Simulation summary

H-terminated Si0.5Ge0.5(100)-(2×1) with one H per dimer atom, reaction Si-H* + SiMe3(NMe2) → Si-SiMe3* + HNMe2 (ligand exchange on a hydrogen-ended surface), 1.22 nm² surface cell
functional: RPBE//r2SCAN+rVV10
remark: not checked against measurements; one random arrangement of the alloy
ΔE_ads before reaction (negative if bound): 0.35 eV
reaction energy with both reactants and products at infinite separation: 0.33 eV
ΔE_rxn from the separated reactants to the adsorbed products, prior to desorption: 0.55 eV
desorption energy E_des (gaseous product): -0.22 eV

otherwise Br-terminated Si(001)-(2×1), reaction Si2H6(g) → SiH3* + SiH3* (dissociative adsorption) at the two atoms of one dimer (bare Si and bare Si), 2.36 nm² surface cell
functional: HSE06-D3(BJ)//r2SCAN+rVV10 with a ωB97M-V cluster correction
remark: not checked against measurements
ΔE_ads before reaction (negative if bound): -0.73 eV
reaction energy ΔE, separated reactants → product: -2.67 eV